First-principles data

## cubic Cu₂O [Pn-3m], oxygen divacancy (V_{O}–V_{O}), charge 0, atom: Cu with 1 O at 1.96 Å and 3 Cu at 2.45 to 2.46 Å, 1.5 Å from the defect
r2SCAN ΔSCF results
remark: such values missed their lab check, which had only other elements
ΔE_B(Cu 2p) relative to the perfect crystal: -0.08 eV
initial-state contribution to the Cu 2p core-level shift relative to the perfect crystal: -0.11 eV
final-state contribution to the Cu 2p core-level shift relative to the perfect crystal: 0.03 eV

## Si, substitutional Al adjacent to the Cu interstitial (Al_{Si}–Cuᵢ), charge 0, atom: Cu with 1 Al at 2.37 Å and 9 Si at 2.48 to 2.85 Å, part of the defect
HSE06 ΔSCF on r2SCAN geometries results
remark: such values missed their lab check, which had only other elements; one k-point can split like atoms by about 0.3 eV
Cu 2p binding energy minus that of interstitial copper in charge state +1: -0.57 eV